Calculated properties

TiSi₂ (#70), freestanding 0.62-nm-thick (010)-oriented thin film, at 300 K with current in the [100] direction, ordered chlorine adatoms on the upper surface at 4.9 per nm², 9 atomic planes, both surfaces ending in silicon and cut 0.72 Å above the nearest underlying titanium plane, axes a, b, c in order of increasing length | RPBE on rescaled r2SCAN geometries (remark: not checked against measurements) | conductance per unit width in the ballistic limit (Fermi energy shifted by -0.2 eV) 2.64 G₀/nm | conductance per unit width in the ballistic limit (Fermi energy shifted by -0.1 eV) 2.73 G₀/nm | conductance per unit width in the ballistic limit (Fermi energy shifted by +0.1 eV) 2.97 G₀/nm | conductance per unit width in the ballistic limit (Fermi energy shifted by +0.2 eV) 3.71 G₀/nm
CoSi₂ (#225), freestanding 0.61-nm-thick (111)-oriented thin film, atomic layers: 6, termination: Si on Co (both surfaces), as-cut outer layer spacing: 0.77 Å, adsorbate: N (ordered, top surface), coverage: 8.2 atoms/nm², temperature: 300 K, current direction: [1-21] | PBEsol on rescaled r2SCAN geometries (remark: not checked against measurements) | conductance per unit width in the ballistic limit (Fermi energy shifted by -0.2 eV) 6.48 G₀/nm | conductance per unit width in the ballistic limit (Fermi energy shifted by -0.1 eV) 5.83 G₀/nm | conductance per unit width in the ballistic limit (Fermi energy shifted by +0.1 eV) 4.65 G₀/nm | conductance per unit width in the ballistic limit (Fermi energy shifted by +0.2 eV) 3.97 G₀/nm
Cu (Fm-3m), free-standing 1.79 nm thick (100) film, 10 atomic layers, 300 K, current along [001] | RPBE on rescaled r2SCAN geometries (remark: not checked against measurements) | conductance per unit width in the ballistic limit 24.1 G₀/nm | ballistic conductance normalised to cross-sectional area 1.02 ×10¹⁵ S/m² | (G_bal/A)/(G_bal/A)_bulk 0.969 | conductivity relative to bulk at the same constant relaxation time 0.929
Al (#225), freestanding 0.8-nm-thick (100)-oriented thin film, 4 monolayers, 300 K, transport along [011] | PBEsol on rescaled r2SCAN geometries (remark: not checked against measurements) | conductance per unit width in the ballistic limit (Fermi energy shifted by -0.2 eV) 15.2 G₀/nm | conductance per unit width in the ballistic limit (Fermi energy shifted by -0.1 eV) 15.6 G₀/nm | conductance per unit width in the ballistic limit (Fermi energy shifted by +0.1 eV) 16.0 G₀/nm | conductance per unit width in the ballistic limit (Fermi energy shifted by +0.2 eV) 16.2 G₀/nm
Pd₂Si (#189), freestanding 0.56-nm-thick (10-10)-oriented thin film, 7-atomic-layer slab, both surfaces Pd-terminated, unrelaxed spacing of 0.34 Å to the subsurface Si layer, T = 300 K, transport along [1-210] | RPBE on rescaled r2SCAN geometries (remark: not checked against measurements) | conductance per unit width in the ballistic limit 2.45 G₀/nm | ballistic conductance normalised to cross-sectional area 0.334 ×10¹⁵ S/m² | (G_bal/A)/(G_bal/A)_bulk 0.930 | conductivity relative to bulk at the same constant relaxation time 0.609
Ir (#225), freestanding 1.16-nm-thick (100)-oriented thin film, 6 monolayers, 300 K, transport along [001] | PBEsol + non-self-consistent spin-orbit coupling on rescaled r2SCAN geometries (remark: not checked against measurements) | conductance per unit width in the ballistic limit 22.6 G₀/nm | ballistic conductance normalised to cross-sectional area 1.52 ×10¹⁵ S/m² | (G_bal/A)/(G_bal/A)_bulk 0.783 | conductivity relative to bulk at the same constant relaxation time 0.575
Ta (#229), freestanding 0.7-nm-thick (110)-oriented thin film, slab of 3 atomic layers, ordered N adlayer (6.5 atoms/nm²) on the top surface, 300 K, transport along [1-1-1] | PBEsol on rescaled r2SCAN geometries (remark: not checked against measurements) | conductance per unit width in the ballistic limit (Fermi energy shifted by -0.2 eV) 8.70 G₀/nm | conductance per unit width in the ballistic limit (Fermi energy shifted by -0.1 eV) 8.37 G₀/nm | conductance per unit width in the ballistic limit (Fermi energy shifted by +0.1 eV) 7.66 G₀/nm | conductance per unit width in the ballistic limit (Fermi energy shifted by +0.2 eV) 8.81 G₀/nm
RhAl (#221), freestanding 1.94-nm-thick (100)-oriented thin film, 13 atomic layers thick, Al-terminated top and bottom, current in the [011] direction at 300 K | PBEsol on rescaled r2SCAN geometries (remark: not checked against measurements) | conductance per unit width in the ballistic limit (Fermi energy shifted by -0.2 eV) 10.6 G₀/nm | conductance per unit width in the ballistic limit (Fermi energy shifted by -0.1 eV) 12.9 G₀/nm | conductance per unit width in the ballistic limit (Fermi energy shifted by +0.1 eV) 16.3 G₀/nm | conductance per unit width in the ballistic limit (Fermi energy shifted by +0.2 eV) 18.4 G₀/nm
W (#229), freestanding 0.73-nm-thick (111)-oriented thin film, 8 monolayers, 300 K, transport along [10-1] | r2SCAN (remark: not checked against measurements; magnetic here, unlike the bulk, perhaps spuriously; functionals differ widely on its moments) | conductance per unit width in the ballistic limit 5.02 G₀/nm | ballistic conductance normalised to cross-sectional area 0.531 ×10¹⁵ S/m² | (G_bal/A)/(G_bal/A)_bulk 0.671 | conductivity relative to bulk at the same constant relaxation time 0.246 | majority-spin ballistic conductance fraction G_maj/(G_maj + G_min) 51 %
Au (Fm-3m), free-standing 0.73 nm thick (110) film, 5 atomic layers, 300 K, current along [001] | PBEsol on rescaled r2SCAN geometries (remark: not checked against measurements) | conductance per unit width in the ballistic limit (Fermi energy shifted by -0.2 eV) 6.69 G₀/nm | conductance per unit width in the ballistic limit (Fermi energy shifted by -0.1 eV) 6.98 G₀/nm | conductance per unit width in the ballistic limit (Fermi energy shifted by +0.1 eV) 7.28 G₀/nm | conductance per unit width in the ballistic limit (Fermi energy shifted by +0.2 eV) 7.26 G₀/nm
TaN (#187), freestanding 1.3-nm-thick (0001)-oriented thin film, 9 atomic layers thick, Ta-terminated top and bottom, current in the [11-20] direction at 300 K | PBEsol + non-self-consistent spin-orbit coupling on rescaled r2SCAN geometries (remark: not checked against measurements; functionals differ widely on its moments) | conductance per unit width in the ballistic limit (Fermi energy shifted by -0.2 eV) 9.89 G₀/nm | conductance per unit width in the ballistic limit (Fermi energy shifted by -0.1 eV) 8.89 G₀/nm | conductance per unit width in the ballistic limit (Fermi energy shifted by +0.1 eV) 6.95 G₀/nm | conductance per unit width in the ballistic limit (Fermi energy shifted by +0.2 eV) 5.66 G₀/nm
MoP (#187), freestanding 0.48-nm-thick (0001)-oriented thin film, 3 atomic layers thick, P-terminated top and bottom, current in the [1-100] direction at 300 K | r2SCAN (remark: not checked against measurements; a lower magnetic state may have been missed) | conductance per unit width in the ballistic limit 7.81 G₀/nm | ballistic conductance normalised to cross-sectional area 1.27 ×10¹⁵ S/m² | (G_bal/A)/(G_bal/A)_bulk 2.14 | conductivity relative to bulk at the same constant relaxation time 1.25
CoAl (Pm-3m), free-standing 0.71 nm thick (100) film, 5 atomic layers, both faces Al-terminated, 300 K, current along [010] | r2SCAN on rescaled PBEsol geometries (remark: not checked against measurements) | conductance per unit width in the ballistic limit 6.54 G₀/nm | ballistic conductance normalised to cross-sectional area 0.718 ×10¹⁵ S/m² | (G_bal/A)/(G_bal/A)_bulk 1.73 | conductivity relative to bulk at the same constant relaxation time 2.35 | majority-spin ballistic conductance fraction G_maj/(G_maj + G_min) 83 %
Nb (#229), freestanding 0.23-nm-thick (110)-oriented thin film, 1 atom thick, at 300 K, current in the [001] direction | PBEsol + non-self-consistent spin-orbit coupling on rescaled r2SCAN geometries (remark: not checked against measurements) | conductance per unit width in the ballistic limit 8.17 G₀/nm | ballistic conductance normalised to cross-sectional area 2.72 ×10¹⁵ S/m² | (G_bal/A)/(G_bal/A)_bulk 1.38 | conductivity relative to bulk at the same constant relaxation time 1.46
PtSi (#62), freestanding 0.6-nm-thick (001)-oriented thin film, 8-atomic-layer slab, both surfaces Si-terminated, unrelaxed spacing of 0.66 Å to the subsurface Pt layer, T = 300 K, transport along [010] | RPBE on rescaled r2SCAN geometries (remark: not checked against measurements) | conductance per unit width in the ballistic limit (Fermi energy shifted by -0.2 eV) 7.64 G₀/nm | conductance per unit width in the ballistic limit (Fermi energy shifted by -0.1 eV) 6.83 G₀/nm | conductance per unit width in the ballistic limit (Fermi energy shifted by +0.1 eV) 6.58 G₀/nm | conductance per unit width in the ballistic limit (Fermi energy shifted by +0.2 eV) 6.28 G₀/nm
Ru (#194), freestanding 2.35-nm-thick (0001)-oriented thin film, 11 monolayers, 300 K, transport along [1-100] | RPBE on rescaled r2SCAN geometries (remark: not checked against measurements) | conductance per unit width in the ballistic limit (Fermi energy shifted by -0.2 eV) 43.5 G₀/nm | conductance per unit width in the ballistic limit (Fermi energy shifted by -0.1 eV) 43.4 G₀/nm | conductance per unit width in the ballistic limit (Fermi energy shifted by +0.1 eV) 47.5 G₀/nm | conductance per unit width in the ballistic limit (Fermi energy shifted by +0.2 eV) 47.1 G₀/nm
CuAl₂ (#140), freestanding 1.84-nm-thick (110)-oriented thin film, 17-layer slab, Al-terminated on both sides, outermost Al–Al interlayer spacing 1.35 Å before relaxation, ordered N adlayer on the top surface at 4.9 atoms/nm², transport along [1-1-1] at 300 K | PBEsol on rescaled r2SCAN geometries (remark: not checked against measurements) | conductance per unit width in the ballistic limit (Fermi energy shifted by -0.2 eV) 13.9 G₀/nm | conductance per unit width in the ballistic limit (Fermi energy shifted by -0.1 eV) 13.6 G₀/nm | conductance per unit width in the ballistic limit (Fermi energy shifted by +0.1 eV) 13.5 G₀/nm | conductance per unit width in the ballistic limit (Fermi energy shifted by +0.2 eV) 13.0 G₀/nm
Pt (Fm-3m), free-standing 0.78 nm thick (100) film, 4 atomic layers, 300 K, current along [011] | r2SCAN on rescaled PBEsol geometries (remark: not checked against measurements) | conductance per unit width in the ballistic limit 15.3 G₀/nm | ballistic conductance normalised to cross-sectional area 1.50 ×10¹⁵ S/m² | (G_bal/A)/(G_bal/A)_bulk 0.739 | conductivity relative to bulk at the same constant relaxation time 0.515
MoSi₂ (#139), freestanding 1.81-nm-thick (110)-oriented thin film, slab of 8 atomic layers, ordered N adlayer (5.6 atoms/nm²) on the top surface, 300 K, transport along [1-10] | RPBE on rescaled r2SCAN geometries (remark: not checked against measurements) | conductance per unit width in the ballistic limit (Fermi energy shifted by -0.2 eV) 3.48 G₀/nm | conductance per unit width in the ballistic limit (Fermi energy shifted by -0.1 eV) 3.68 G₀/nm | conductance per unit width in the ballistic limit (Fermi energy shifted by +0.1 eV) 5.89 G₀/nm | conductance per unit width in the ballistic limit (Fermi energy shifted by +0.2 eV) 5.98 G₀/nm
Co (Fm-3m), free-standing 0.2 nm thick (111) film, 1 atomic layer, 300 K, current along [1-21] | RPBE on rescaled PBEsol geometries (remark: not checked against measurements) | conductance per unit width in the ballistic limit 7.70 G₀/nm | ballistic conductance normalised to cross-sectional area 2.91 ×10¹⁵ S/m² | (G_bal/A)/(G_bal/A)_bulk 1.83 | conductivity relative to bulk at the same constant relaxation time 2.02 | majority-spin ballistic conductance fraction G_maj/(G_maj + G_min) 20 %
Rh (Fm-3m), free-standing 0.76 nm thick (100) film, 4 atomic layers, with 6.9 O atoms/nm² adsorbed in an ordered layer on the top face, 300 K, current along [011] | r2SCAN (remark: not checked against measurements) | conductance per unit width in the ballistic limit 12.8 G₀/nm | ballistic conductance normalised to cross-sectional area 1.31 ×10¹⁵ S/m² | (G_bal/A)/(G_bal/A)_bulk 0.565 | conductivity relative to bulk at the same constant relaxation time 0.347
TiN (#225), freestanding 0.64-nm-thick (100)-oriented thin film, 3 monolayers, 300 K, transport along [001] | RPBE on rescaled r2SCAN geometries (remark: not checked against measurements) | conductance per unit width in the ballistic limit 8.73 G₀/nm | ballistic conductance normalised to cross-sectional area 1.05 ×10¹⁵ S/m² | (G_bal/A)/(G_bal/A)_bulk 0.960 | conductivity relative to bulk at the same constant relaxation time 0.923
Al₃Sc (#221), freestanding 1.18-nm-thick (111)-oriented thin film, slab of 5 atomic layers, ordered H adlayer (3.5 atoms/nm²) on the top surface, 300 K, transport along [1-21] | RPBE on rescaled r2SCAN geometries (remark: not checked against measurements) | conductance per unit width in the ballistic limit (Fermi energy shifted by -0.2 eV) 5.58 G₀/nm | conductance per unit width in the ballistic limit (Fermi energy shifted by -0.1 eV) 4.86 G₀/nm | conductance per unit width in the ballistic limit (Fermi energy shifted by +0.1 eV) 5.57 G₀/nm | conductance per unit width in the ballistic limit (Fermi energy shifted by +0.2 eV) 5.65 G₀/nm
Os (P63/mmc), free-standing 1.73 nm thick (0001) film, 8 atomic layers, 300 K, current along [11-20] | PBEsol on rescaled r2SCAN geometries (remark: not checked against measurements) | conductance per unit width in the ballistic limit (Fermi energy shifted by -0.2 eV) 27.8 G₀/nm | conductance per unit width in the ballistic limit (Fermi energy shifted by -0.1 eV) 29.2 G₀/nm | conductance per unit width in the ballistic limit (Fermi energy shifted by +0.1 eV) 30.4 G₀/nm | conductance per unit width in the ballistic limit (Fermi energy shifted by +0.2 eV) 30.8 G₀/nm
PtAl (#198), freestanding 0.56-nm-thick (111)-oriented thin film, asymmetric slab of 8 atomic layers, Pt-terminated top surface cut 0.87 Å above the next Al layer, T = 300 K, transport along [1-21] | PBEsol on rescaled r2SCAN geometries (remark: not checked against measurements) | conductance per unit width in the ballistic limit 3.26 G₀/nm | ballistic conductance normalised to cross-sectional area 0.449 ×10¹⁵ S/m² | (G_bal/A)/(G_bal/A)_bulk 2.17 | conductivity relative to bulk at the same constant relaxation time 1.67
IrAl (Pm-3m), free-standing 0.64 nm thick (110) film, 3 atomic layers, with 7.9 O atoms/nm² adsorbed in an ordered layer on the top face, 300 K, current along [1-10] | RPBE on rescaled r2SCAN geometries (remark: not checked against measurements) | conductance per unit width in the ballistic limit (Fermi energy shifted by -0.2 eV) 3.82 G₀/nm | conductance per unit width in the ballistic limit (Fermi energy shifted by -0.1 eV) 4.05 G₀/nm | conductance per unit width in the ballistic limit (Fermi energy shifted by +0.1 eV) 3.64 G₀/nm | conductance per unit width in the ballistic limit (Fermi energy shifted by +0.2 eV) 3.45 G₀/nm
TiSi (#62), freestanding 1.25-nm-thick (001)-oriented thin film, 20-atomic-layer slab, Si/Ti-terminated on both sides with an as-cut spacing of 1.13 Å to the next Si/Ti layer, transport along [010] at 300 K | PBEsol on rescaled r2SCAN geometries (remark: not checked against measurements) | conductance per unit width in the ballistic limit 6.27 G₀/nm | ballistic conductance normalised to cross-sectional area 0.391 ×10¹⁵ S/m² | (G_bal/A)/(G_bal/A)_bulk 1.49 | conductivity relative to bulk at the same constant relaxation time 0.959
ZrN (#225), freestanding 1.37-nm-thick (100)-oriented thin film, 6 monolayers, 300 K, transport along [001] | r2SCAN (remark: not checked against measurements) | conductance per unit width in the ballistic limit 15.0 G₀/nm | ballistic conductance normalised to cross-sectional area 0.848 ×10¹⁵ S/m² | (G_bal/A)/(G_bal/A)_bulk 0.807 | conductivity relative to bulk at the same constant relaxation time 0.753
NiSi₂ (#225), freestanding 0.31-nm-thick (111)-oriented thin film, 3-atomic-layer slab, both surfaces Si-terminated, unrelaxed spacing of 0.78 Å to the subsurface Ni layer, T = 300 K, transport along [10-1] | PBEsol on rescaled r2SCAN geometries (remark: not checked against measurements) | conductance per unit width in the ballistic limit (Fermi energy shifted by -0.2 eV) 3.01 G₀/nm | conductance per unit width in the ballistic limit (Fermi energy shifted by -0.1 eV) 3.74 G₀/nm | conductance per unit width in the ballistic limit (Fermi energy shifted by +0.1 eV) 4.38 G₀/nm | conductance per unit width in the ballistic limit (Fermi energy shifted by +0.2 eV) 4.51 G₀/nm
RuAl (Pm-3m), free-standing 2.95 nm thick (110) film, 14 atomic layers, with 7.9 N atoms/nm² adsorbed in an ordered layer on the top face, 300 K, current along [1-10] | RPBE on rescaled r2SCAN geometries (remark: not checked against measurements; functionals differ widely on its moments) | conductance per unit width in the ballistic limit (Fermi energy shifted by -0.2 eV) 31.9 G₀/nm | conductance per unit width in the ballistic limit (Fermi energy shifted by -0.1 eV) 30.9 G₀/nm | conductance per unit width in the ballistic limit (Fermi energy shifted by +0.1 eV) 26.6 G₀/nm | conductance per unit width in the ballistic limit (Fermi energy shifted by +0.2 eV) 22.9 G₀/nm
Ag (#225), freestanding 3.08-nm-thick (100)-oriented thin film, 15 monolayers, 300 K, transport along [001] | r2SCAN (remark: not checked against measurements) | conductance per unit width in the ballistic limit (Fermi energy shifted by -0.2 eV) 32.1 G₀/nm | conductance per unit width in the ballistic limit (Fermi energy shifted by -0.1 eV) 32.4 G₀/nm | conductance per unit width in the ballistic limit (Fermi energy shifted by +0.1 eV) 32.0 G₀/nm | conductance per unit width in the ballistic limit (Fermi energy shifted by +0.2 eV) 32.5 G₀/nm
WSi₂ (#139), freestanding 0.68-nm-thick (110)-oriented thin film, slab of 3 atomic layers, ordered O adlayer (5.6 atoms/nm²) on the top surface, 300 K, transport along [1-10] | RPBE on rescaled r2SCAN geometries (remark: not checked against measurements) | conductance per unit width in the ballistic limit (Fermi energy shifted by -0.2 eV) 5.81 G₀/nm | conductance per unit width in the ballistic limit (Fermi energy shifted by -0.1 eV) 6.55 G₀/nm | conductance per unit width in the ballistic limit (Fermi energy shifted by +0.1 eV) 4.37 G₀/nm | conductance per unit width in the ballistic limit (Fermi energy shifted by +0.2 eV) 3.63 G₀/nm